DFT results

DFT (r2SCAN) predicts that interstitial H in amorphous Ga-Zn oxide (Ga:Zn = 1:5) (charge +1, as a hydroxyl whose O is bonded to Zn at 1.99 Å, Zn at 2.00 Å, Zn at 2.07 Å, with the next O 1.56 Å from H) (remark: a learned potential made the glass; this method's wavenumbers just missed their lab check) has a harmonic wavenumber of the O–H stretching mode of 2827 1/cm, an oxygen–hydrogen bond length of 1.008 Å and a QTAIM charge of H of 0.63 e.

DFT (r2SCAN) gives H at an interstitial site in amorphous InGaZnO4 formed by cooling at 270 K/ps (charge -1, hydroxyl O bonded to Zn at 1.95 and 2.24 Å and In at 2.25 Å, next O at 2.42 Å from H) (remark: a learned potential made the glass; this method's wavenumbers just missed their lab check) a harmonic wavenumber of the O–H stretching mode of 3644 1/cm, an oxygen–hydrogen bond length of 0.967 Å and a QTAIM charge of H of 0.53 e.

DFT (r2SCAN) gives interstitial hydrogen in amorphous indium gallium zinc oxide (In:Ga:Zn = 1:1:4) (charge +1, hydroxyl configuration, O coordinated to Ga at 1.90 Å and Zn at 2.04 Å, second-nearest O to H at 1.89 Å) (remark: a learned potential made the glass; this method's wavenumbers just missed their lab check) a harmonic wavenumber of the O–H stretching mode of 3441 1/cm, an oxygen–hydrogen bond length of 0.981 Å and a QTAIM charge of H of 0.61 e.

DFT (r2SCAN) gives interstitial hydrogen in amorphous indium gallium zinc oxide (In:Ga:Zn = 1:2:1) (charge -1, hydroxyl configuration, O coordinated to Ga at 1.92 Å and Zn at 2.07 Å, second-nearest O to H at 2.02 Å) (remark: a learned potential made the glass; this method's wavenumbers just missed their lab check) a harmonic wavenumber of the O–H stretching mode of 3590 1/cm, an oxygen–hydrogen bond length of 0.971 Å and a QTAIM charge of H of 0.57 e.